Calculated properties

Task: estimate the GGA-PBEsol result for YPdSn (P$\bar{6}$2m).
Answer: elastic modulus C$_{33}$ 125.8 GPa, elastic modulus C$_{44}$ 62.33 GPa, ν$_{VRH}$ 0.310, aggregate compressional wave velocity V$_P$ 4.511 km s⁻¹, transverse sound velocity v$_t$ of the polycrystalline aggregate 2.365 km s⁻¹ and θ$_D$ from elastic constants 284.9 K

Q: What does GGA-PBEsol give for CdSnBi2 (I-42d)?
A: The elastic modulus C$_{33}$ is 47.25 GPa, the elastic modulus C$_{44}$ is 16.48 GPa, the ν$_{VRH}$ is 0.352, the aggregate compressional wave velocity V$_P$ is 2.713 km s⁻¹, the transverse sound velocity v$_t$ of the polycrystalline aggregate is 1.298 km s⁻¹ and the θ$_D$ from elastic constants is 129.8 K.

Q: What does GGA-PBEsol give for W3TaGeSi7 (P4mm)?
A: The elastic modulus C$_{33}$ is 502.4 GPa, the elastic modulus C$_{44}$ is 204.6 GPa, the ν$_{VRH}$ is 0.174, the aggregate compressional wave velocity V$_P$ is 6.746 km s⁻¹, the transverse sound velocity v$_t$ of the polycrystalline aggregate is 4.238 km s⁻¹ and the θ$_D$ from elastic constants is 579.5 K.

Task: estimate the HSE result for Ca2HgNAs (P4/mmm).
Answer: elastic modulus C$_{33}$ 138.7 GPa, elastic modulus C$_{44}$ 42.23 GPa, ν$_{VRH}$ 0.242, aggregate compressional wave velocity V$_P$ 4.625 km s⁻¹, transverse sound velocity v$_t$ of the polycrystalline aggregate 2.698 km s⁻¹ and θ$_D$ from elastic constants 326.2 K